DFT results

When B4P2AsSb (R3m) (at 12 gigapascals) is calculated with PET-MAD-S 1.6 (machine-learned potential), the volume is 12.8 Å³ per atom.
We ran PET-OMat-S+D3(BJ) (machine-learned potential) on Rh2Bi2SeS (P21) and found that its transverse speed of sound in a polycrystal is 2.344 km/s and its elastic Debye temperature is 286.6 K.